Calculated properties

scandium-doped wurtzite GaN (25% of cation sites), (0001)-oriented film at -2% biaxial strain, single Ga36Sc12N48 special quasirandom structure, monodomain by r²SCAN+rVV10 (remark: not checked against measurements) -> piezoelectric coefficient e33 0.98 C m⁻², piezoelectric coefficient e31 -0.64 C m⁻², piezoelectric coefficient e15 -0.40 C m⁻², substrate-clamped piezoelectric coefficient (e31,f) -1.04 C m⁻²
polar orthorhombic (Pca21) ZrO2 with Gd on 6.25% of the cation sites, Ti on 3.12% of the cation sites and compensating vacancies on 1.56% of the O sites, stress-free, one quasi-random Zr29Gd2TiO63 cell, single domain, axis 1 the long one and 3 along the polarization as counted from fluorite by LDA (remark: not checked against measurements) -> elastic constant C11 373 GPa, elastic constant C22 383 GPa, elastic constant C33 377 GPa, elastic constant C23 137 GPa, elastic constant C13 131 GPa, elastic constant C12 160 GPa
PtF4 on the Si-terminated PtSi(011) surface (axes b < a < c) by RPBE//rev-vdW-DF2 (remark: the same calculation in rev-vdW-DF2 missed its lab check) -> chemisorption or physisorption energy (negative if bound) -4.48 eV, ΔEf (vs. Pt(s), HF(g), H2(g)) 0.93 eV
body-centered cubic Nb, structure optimized with r2SCAN by PBEsol -> product of bulk resistivity and electron mean free path, ρ₀λ, for constant mean free path 3.93 ×10⁻¹⁶ Ω m²
monoclinic (P21/c) HfO2 with Fe on 6.25% of the cation sites and compensating vacancies on 1.56% of the O sites, stress-free, one quasi-random Hf30Fe2O63 cell by PBEsol -> average clamped static dielectric constant 18.8, ε_min^S (static, smallest principal value) 16.0, middle eigenvalue of the static dielectric tensor at fixed strain 19.5, largest principal static relative permittivity ε^S 21.0
gaseous Nb(NMe2)4⁻, singlet, anion of: tetrakis(dimethylamido)niobium by ωB97M-V//ωB97X-D3(BJ) (remark: a ground state's spin is unsure; the ion is at best metastable) -> triplet energy relative to the singlet (without ZPE) 0.05 eV
2H-WS2 [P63/mmc], interstitial Ag by r²SCAN+rVV10 with HSE06 band edges (remark: a lower state may be missing) -> max. stable charge state q 1 e, lowest thermodynamically stable charge state 0.00 e
CH2NH adsorbed on Ni-terminated δ-Ni2Si(100) (axes b < a < c) by detailed balance with unit sticking on RPBE//rev-vdW-DF2 (remark: the same calculation in rev-vdW-DF2 missed its lab check on binding energies) -> desorption rate constant at 200 °C, log10(k/s⁻¹) 9.9, desorption rate constant at 300 °C, log10(k/s⁻¹) 11.2, desorption rate constant at 400 °C, log10(k/s⁻¹) 12.1
freestanding (101)-oriented tetragonal HfO2 (P42/nmc) thin film with a thickness of 3 cation layers, hkl in the 3.6 × 3.6 × 5.2 Å cell setting, 4 H2O/45 Å² adsorbed on each face by one-shot HSE06 on r²SCAN+rVV10 orbitals and geometries (remark: not checked against measurements; it may have no barrier to the lower form; only metastable) -> energy with respect to the bulk monoclinic (P21/c) phase and isolated H2O at 0 K 69.4 meV per cation
rutile polymorph of TiO2, (100) film clamped to the lattice of SnO2, space group Pnn2, the ideal rutile cell's axes by PBEsol (remark: not checked against measurements) -> lattice constant a 4.349 angstrom, b lattice parameter 4.769 angstrom, cell length c 3.211 angstrom, V/Z 33.30 Å3
clean c-TaN(100) with a distorted structure, P atom (bonded to 3 H, and to Ta of the surface) of intact adsorbed PH3, areal coverage of 0.65 per square nanometer by r²SCAN ΔSCF on r²SCAN+rVV10 geometries (remark: its lab check passed, but had no case like this; the thin slab distorts; the surface is metastable, as it has a lower form; the slab is probably too thin, so it may be 0.4 eV off) -> EB(P 2p3/2) (EF = 0, calibrated to one experimental line) 131.85 eV
AlClI3(ads) → AlClI2(ads) + I(ads) on NiAl(110) with mixed Al/Ni termination by optB88-vdW//rev-vdW-DF2 (remark: the same calculation in rev-vdW-DF2 missed its lab check; an adsorbate has partly split; the saddle has no imaginary mode on a rigid slab; the top lies below the separated reactants or products) -> transition-state energy relative to the adsorbed reactant -0.01 eV
aqueous conversion of [AlF3(H2O)3] (octahedral, singlet) to [AlF3(H2O)] (tetrahedral, singlet), liquid water as the balancing species by LC-ωPBE-D3(BJ)/SMD//B3LYP-D4 with no outer waters (remark: not checked against measurements) -> standard free energy change ΔG° at 25 °C 8.1 kJ/mol
wurtzite AlN [P63mc, #186], boron atom occupying an aluminum lattice site next to a silicon atom occupying an aluminum lattice site, lowest formation energy configuration for each q by HSE06 (remark: not checked against measurements) -> Ω_rel for q = +1 with EF at the valence-band maximum -10.6 Å3, V_rel (q = +1, EF = CBM) -3.6 Å3, strain derivative of the defect formation energy, dE_f/dε, for biaxial tension in the (001) plane, q = +1, EF at the VBM 279 meV/%, minimum ∂E_form/∂ε over orientations, uniaxial tension along [100] with lateral relaxation, charge state +1, Fermi level at Ev 64 meV/%, upper limit over orientations of the formation energy vs. tensile strain slope, uniaxial stress along [100], charge +1, Fermi energy at the valence band edge 155 meV/%
fifth intermediate in the aqueous cleavage of the Si-N bond of Si(NH2)3-NHSiH3 (a cluster model of silicon nitride) by water (helped by ethylenediamine), 3 further explicit waters, etchant at 1 mol/L, associative path; at this point: adduct by ωB97M-V/SMD//B3LYP-D4 -> Wiberg bond index of the Si–N bond to the leaving group 0.41, IAO atomic charge at the Si centre 1.70 e, IAO partial charge of the leaving nitrogen atom -0.95 e, Wiberg index of the Si–O bond just formed 0.86
bare TiN(100) slab, reaction PhSH → SPh* + H* (by S-H scission, with the H going to the surface's N; PhSH = benzenethiol), A = 1.16 nm² per cell by rev-vdW-DF2//r²SCAN+rVV10 (remark: not checked against measurements) -> ΔE, separated reactants → adsorbed products -1.23 eV